According to DFT-r2SCAN, Rb₂LiCuCl₆ in Fm3̄m has a m*_DOS (electrons) of 1.6 m0, an effective density of states in the conduction band at 300 K of 5.1e+19 per cm³, an E(next same-spin CB) − E(lowest CB) of 0.21 eV, a hole effective mass mp* of 1.8 m0, a density of states effective mass of holes of 3.5 m0 and an effective valence band density of states (300 K) of 1.6e+20 per cm³.

At the DFT-r2SCAN level, Na₆CdF₈ in Fm3̄m shows a m*_DOS (electrons) of 0.62 m0, an effective density of states in the conduction band at 300 K of 1.2e+19 per cm³, an energy offset of the second conduction band from the first of 4.14 eV, a hole effective mass mp* of 7.4 m0, a density of states effective mass of holes of 20 m0 and an effective valence band density of states (300 K) of 2.2e+21 per cm³.

At the DFT-r2SCAN level, Na2AgF6 in P21/c shows a m*_DOS (electrons) of 21 m0, an effective density of states in the conduction band at 300 K of 2.4e+21 per cm³, an E(next same-spin CB) − E(lowest CB) of 0.00 eV, a density of states effective mass of holes of 25 m0, an effective valence band density of states (300 K) of 3.2e+21 per cm³ and a splitting between the top valence band and the next same-spin band of 0.00 eV.

At the r2SCAN+rVV10 level, Cs₃La₂YTe₆ in C2/m shows a m*_DOS (electrons) of 1.3 m0, an effective density of states in the conduction band at 300 K of 3.8e+19 per cm³, an energy offset of the second conduction band from the first of 0.24 eV, a hole effective mass mp* of 0.75 m0, a density of states effective mass of holes of 1.4 m0 and an effective valence band density of states (300 K) of 4e+19 per cm³.

According to r2SCAN+U, NiU3O10 in P-1 has a m*_DOS (electrons) of 23 m0, an effective density of states in the conduction band at 300 K of 2.7e+21 per cm³, an E(next same-spin CB) − E(lowest CB) of 0.03 eV, a hole effective mass mp* of 7.4 m0, a density of states effective mass of holes of 11 m0 and an effective valence band density of states (300 K) of 9.4e+20 per cm³.

According to r2SCAN+rVV10, AgTaCl6 in R-3 has a m*_DOS (electrons) of 4.5 m0, an effective density of states in the conduction band at 300 K of 2.4e+20 per cm³, an energy offset of the second conduction band from the first of 0.19 eV, a hole effective mass mp* of 3.1 m0, a density of states effective mass of holes of 8.9 m0 and an effective valence band density of states (300 K) of 6.6e+20 per cm³.

At the DFT-r2SCAN level, NaThCoH₆ in F4̄3m shows a m*_DOS (electrons) of 0.73 m0, an effective density of states in the conduction band at 300 K of 1.6e+19 per cm³, an E(next same-spin CB) − E(lowest CB) of 0.50 eV, a hole effective mass mp* of 2.5 m0, a density of states effective mass of holes of 4.3 m0 and an effective valence band density of states (300 K) of 2.2e+20 per cm³.

According to r2SCAN+rVV10, C12H13NO3S in P21 has a m*_DOS (electrons) of 7.0 m0, an effective density of states in the conduction band at 300 K of 4.6e+20 per cm³, an energy offset of the second conduction band from the first of 0.00 eV, a hole effective mass mp* of 21 m0, a density of states effective mass of holes of 11 m0 and an effective valence band density of states (300 K) of 9.3e+20 per cm³.